Computed values

Zn/Ta co-doped rocksalt GaN with 8.33% Zn and 4.17% Ta on the cation sites (cell and ions relaxed to zero stress, single Ga$_{42}$Zn$_4$Ta$_2$N$_{48}$ SQS cell) was studied in r2SCAN+rVV10, where its cell volume divided by the number of cation sites equals 19.00 Å³. Within r2SCAN+rVV10, orthorhombic Pca2_1 ZrO$_2$ with Al and Ga on 3.12% and 3.12% of the cation sites and compensating V_O on 1.56% of the O sites (stress-free, one Zr$_{30}$AlGaO$_{63}$ SQS, homogeneous ferroelectric reversal, oxygen shifting across the cation planes via the Pbcm phase) is found to have a cell volume per cation at the saddle point of 32.81 Å³ and a calculated band gap E$_g$ (at the transition state) of 3.9 eV. Within r2SCAN+rVV10, layered hexagonal GaN doped with 16.7 cat% Sc, held flat (wz (0001) in-plane lattice, ε$_∥$ = +3%, 1 SQS, Ga$_{40}$Sc$_8$N$_{48}$) is found to have a cell volume divided by the number of cation sites of 22.58 Å³, a unit-cell c/a ratio of 1.410 and a mean in-plane stress (tensile positive) of -5.5 GPa. polar orthorhombic ZrO$_2$ (space group 29) with cation-site Sc at 6.25% and compensating O vacancies on 1.56% of the O sublattice ((111) film, +3% biaxial strain, Zr$_{30}$Sc$_2$O$_{63}$ SQS cell, homogeneous polarization switching via Pbcm with O crossing the cation planes) was studied in r2SCAN+rVV10 (remark: the polar phase is strongly distorted), where its cell volume per cation at the saddle point equals 34.57 Å³ and its calculated band gap E$_g$ (at the transition state) equals 3.7 eV.